Computed values

the reaction CNH2* → CNH* + H* on Al-terminated RuAl(100) | r2SCAN+rVV10//rev-vdW-DF2 (remark: not checked against measurements) | ΔrE for separately adsorbed species: -0.19 eV
wurtzite AlN with Mg on 25% of the cation sites and Hf on 25% of the cation sites, stress-free, one quasi-random Al24Mg12Hf12N48 cell, uniform polarization reversal through the layered hexagonal structure | GGA-PBEsol (remark: the same calculation in r2SCAN+rVV10 missed its lab check; real films switch at far lower fields) | theoretical intrinsic coercivity from the steepest slope of the polarization-reversal path, forward: 4.3 MV/cm | ideal coercive field from the steepest point of the switching energy profile, backward: 5.0 MV/cm